{"compound": "Bi2 Cu3 P1 S6", "space_group": "P-3m1", "method": "MACE-MPA-0 (machine-learned potential)", "lowest optical phonon at the zone centre (negative if imaginary) [cm⁻¹]": -226.6}
{"compound": "O6 Sr1 Zr3", "space_group": "R32", "system": "at 10 GPa", "method": "DFT (PBEsol)", "volume [Å³ per atom]": 12}
{"compound": "Cl6 Cs1 Li1 Pb2", "space_group": "P4/mmm", "system": "at 6 GPa", "method": "DFT-LDA", "computed band gap [eV]": 1.3}
{"compound": "Sn3MgO4", "space_group": "P4mm", "method": "vdW-DF-cx", "computed smallest direct gap [eV]": 1.778}